First-principles data

When Cd substituting for Zn (next to 3 In and 6 La) in LaZnIn (P31m) (1 in 9) is calculated with DFT (r2SCAN), the lattice constant a is 7.602 Å, the lattice constant c is 4.567 Å, the mean distance from the doped site to its 9 nearest neighbours is 3.179 Å and the change in volume per atom is 1.275 %.

We ran DFT (r2SCAN) on Li substituting for Ni in Pt3NiCuAl3 (R3) (1 in 4) and found that its lattice constant a is 6.781 Å, its lattice constant c is 8.406 Å, its mean distance from the doped site to its 13 nearest neighbours is 2.776 Å and its change in volume per atom is 0.864 %.

When a 2D form of Ag₂TeI₆ is calculated with DFT (r2SCAN), the lattice constant a is 7.475 Å and the height between the outermost atoms is 3.451 Å.

We ran DFT (PBEsol) on Sn-site Pb (PbSn) in MgSnBi₂ (I4̄2d, tetragonal) (25% Pb doping) and found that its lattice constant a is 6.742 Å, its lattice constant c is 13.27 Å, its mean distance from the doped site to its 4 nearest neighbours is 2.986 Å and its change in volume per atom is 1.095 %.

When O-site S (SO) in H₄CrO₂Cl₂ (C2/m, monoclinic) (substituted fraction x = 1/6) is calculated with DFT (PBEsol) (remark: not the ground state; doubtful: the cell's symmetry or starting geometry may have kept it from a lower structure), the lattice constant a is 7.793 Å, the lattice constant b is 8.616 Å, the lattice constant c is 3.840 Å and the change in volume per atom is 4.840 %.

We ran DFT (r2SCAN) on As-site Al (AlAs) (site 1 of 3) in Sr₂AuCu₃As₄ (P4̄m2, tetragonal) (substituted fraction x = 1/16) and found that its lattice constant a is 4.350 Å, its lattice constant c is 10.26 Å, its mean distance from the doped site to its 4 nearest neighbours is 2.524 Å and its change in volume per atom is -0.137 %.

When HfTi2RuO8 (Pmmm) is calculated with DFT (r2SCAN) (remark: not the ground state), the lattice constant a is 3.069 Å, the lattice constant b is 6.561 Å and the lattice constant c is 6.592 Å.

When Y-site Zr (ZrY) (site 1 of 2) in Y₂Te₃ (Fddd, orthorhombic) (substituted fraction x = 1/16) is calculated with DFT (r2SCAN), the lattice constant a is 8.734 Å, the lattice constant b is 12.29 Å, the lattice constant c is 25.98 Å, the mean distance from the doped site to its 6 nearest neighbours is 2.960 Å and the change in volume per atom is -1.560 %.